Calculated properties

one-shot HSE06 on r²SCAN+rVV10 orbitals and geometries gives a free-standing (011) film of 8 cation layers cut from polar orthorhombic (Pca21) ZrO2 (polar axis c, at -3% biaxial strain, bare) (remark: not checked against measurements; includes the effect of the field from its faces' net charge; it may have no barrier to the lower form; only metastable) an excess energy per surface area (mean of both faces, relative to the equally strained crystal) of 1.894 J/m² and an energy relative to the bulk monoclinic (P21/c) phase without strain of 655.1 meV per cation.
r²SCAN+rVV10 gives a free-standing (0001) film of 4 cation layers cut from hexagonal (P-3m1) La2O3 (indexed on a 3.9 × 3.9 × 6.1 Å cell, 2×2 cell, with 3 × (O replaced by 2 F) on each face per 53 Å² cell) (remark: not checked against measurements; the film left that phase as it relaxed, and what it became depends on the search; the phase may yet survive in DFT) an excess energy per surface area (mean of both faces, relative to the crystal and free HF and H2O at 0 K) of -1.775 J/m², an energy relative to the bulk hexagonal (P-3m1) phase and free HF and H2O at 0 K of -740.1 meV per cation, an energy change from the bare film (per O replaced by 2 F, taking up HF and giving off H2O, negative if favorable) of -3.055 eV and a magnitude of the difference between its faces' vacuum levels of 0.00 eV.
LDA on r²SCAN+rVV10 geometries gives a free-standing (101) film of 8 cation layers cut from polar orthorhombic (Pca21) Hf0.5Zr0.5O2 (polar axis c, Hf and Zr in alternate planes, with 1 × (O replaced by NH) on each face per 37 Å² cell) (remark: not checked against measurements; includes the effect of the field from its faces' net charge; it may have no barrier to the lower form; only metastable) an excess energy per surface area (mean of both faces, relative to the crystal and free NH3 and H2O at 0 K) of 2.426 J/m² and an energy relative to the bulk monoclinic (P21/c) phase and free NH3 and H2O at 0 K of 740.0 meV per cation.
one-shot HSE06 on r²SCAN+rVV10 orbitals and geometries predicts that a freestanding HfO₂ membrane with (001) faces and 2 cation layers, derived from the polar oIII polymorph (Pca2_1) (polar axis c, with 2 H2O taken up on each face per 26 Å² cell) (remark: not checked against measurements; includes the effect of the field from its faces' net charge; it may have no barrier to the lower form; only metastable) has an excess energy per surface area (mean of both faces, relative to the crystal and free H2O at 0 K) of 0.054 J/m² and an energy relative to the bulk monoclinic (P21/c) phase and free H2O at 0 K of 116.4 meV per cation.
r²SCAN+rVV10 gives a free-standing (0001) film of 6 cation layers cut from wurtzite (P63mc) GaN (2×2 cell, with 1 × (F⁻ added on the positive face and H⁺ added on the negative face) per 35 Å² cell) (remark: not checked against measurements; the relaxation didn't fully converge; unsure, as the film's gap is nearly or fully closed in r2SCAN+rVV10; without spin, though a triplet is lower in r2SCAN+rVV10; includes the effect of the field from its faces' net charge; it may have no barrier to the lower form; only metastable) an excess energy per surface area (mean of both faces, relative to the crystal and free HF at 0 K) of 2.256 J/m², an energy relative to the bulk wurtzite (P63mc) phase and free HF at 0 K of 412.3 meV per cation, an energy change from the bare film (per pair of charges put on the faces, taking up HF, negative if favorable) of -5.482 eV and an energy above the lowest structure found for this film of 60 meV per cation.